Simulation summary

Nb2N (space group P-31m), dissolved Al, rich limits set by the pure elements or spontaneous vacancies, ignoring other compounds / RPBE on r²SCAN geometries (remark: the same calculation in r2SCAN missed its lab check) / equilibrium activation energy of diffusion by Nb vacancies, from its most stable site (Nb-rich): 5.49 eV / equilibrium activation energy of diffusion by Nb vacancies, from its most stable site (N-rich): 4.27 eV